{"compound": "Mo adatom on the Si-terminated (112) surface of C11b MoSi2", "system": "surface atoms displaced to the lowest-energy structure found in the as-cut cell", "method": "DFT (PBEsol)", "remark": "the same calculation in r2SCAN missed its lab check on pure metals' adatoms; a lower path may exist; may depend on the cell's size; uses lower magnetic states in which it wasn't relaxed; this form of the face wouldn't be stable in equilibrium; may not be converged with the cell's size", "sum of formation and migration energies for diffusion along [11-1], stoichiometric composition at 300 °C [eV]": 3.75, "E_f + E_m, diffusion ⊥ [11-1], stoichiometric, 300 °C [eV]": 3.76}